Compound, Case, Functional, Remark, Mean length of the bonds involved in the stretch [Å], Cartesian interatomic force constant along the bond [eV/Å²]
alpha-cristobalite SiO₂ (101) surface carrying 4.9 × 10¹⁴ NH₂/cm², "band of the N-H stretch of NH2 bonded to Hf and Si (the higher in wavenumber of 2 such; one mode per cell) at the reacting site after the step N-H* + HfCl4 → N-HfCl3* + HCl, supercell cross-section 1.6 nm²", r2SCAN+rVV10, one of several forms of this termination; the product may have lower forms, 1.016, 40.5
clean 2×1-reconstructed Si(001) surface, "band of the Si-H stretch of SiH bonded to C and two Si (one mode per cell) at the reacting site after the step Si2H6(g) → Si2H5* + H* (at the two atoms of one dimer (bare Si and bare C)), supercell cross-section 2.4 nm²", r2SCAN+rVV10, the product may have lower forms, 1.492, 16.0